At the DFT (PBEsol) level, the neutral point defect Vac_Ti (14-fold site) in AlRu4Ti3 in Pmmm (32-atom cell, from the pure elements) shows a defect formation energy of 5.0 eV. At the r2SCAN+D3(BJ) level, GaInS2 in P6_3mc shows a theoretical band gap of 1.5 eV. At the hybrid DFT (HSE06) level, Pt in I4/mmm shows a theoretical band gap of 0.0 eV. In experiments on Pt (phase not stated), the band gap is 0 eV (a metal, no gap). According to hybrid DFT (HSE06), the Al4Ni3Rh (110) surface in P4/mmm (4.1 Å film) (remark: doubtful) has a density of states within about 0.2 eV of the Fermi level of 0.483 states/eV per atom. At the BEEF-vdW level, Pt3Al3NbTi in Pmm2 shows a density of states within about 0.4 eV of the Fermi level of 0.682 states/eV per atom and an energy of mixing from Nb2Al3Pt3 and Ti2Al3Pt3 in the Pmmn structure of 0.961 meV/atom. At the DFT (PBEsol) level, the neutral point defect Vac_F (site 2 of 2) in CdKFr2F6 in I4/m (30-atom cell, from the pure elements) (remark: doubtful: a label or description may not fit the structure that was computed) shows a defect formation energy of 0.7 eV. At the DFT (PBEsol) level, the Au3Co2Ti3 (10-10) surface in P-62m (17.6 Å film) shows a surface energy of 2.6 J/m2. According to DFT (PBEsol), the Bi2AgSe3Cl (010) surface in P2_1/m (10.2 Å film) has a surface energy of 0.5 J/m2. According to r2SCAN+D3(BJ)-ATM+SOC, Cu2Au4Sr3 in C2/m has an energy of formation of -0.6 eV/atom. According to hybrid DFT (HSE06), a (11-20) film of Sr2BiI (about 10 Å thick (on the ordered crystal's own axes), with Sb for the outermost Bi) has a theoretical band gap of 1.5 eV. According to PBEsol+D3, Au2HgSiSTe2Se in Cm (remark: doubtful: it includes the strain energy of another functional's geometry) has an energy of mixing from Au2HgSiSSe3 and Au2HgSiSTe3 in the Cm structure of 1.671 meV/atom. According to hybrid DFT (HSE06), the point defect S_O (site 2 of 6) in TaScMgO5 in Amm2 (1 in 30) has a lattice constant a of 10.22 Å, a lattice constant b of 3.983 Å, a lattice constant c of 10.16 Å, a mean distance from the doped site to its 4 nearest neighbours of 2.465 Å and a change in volume per atom of 2.665 %.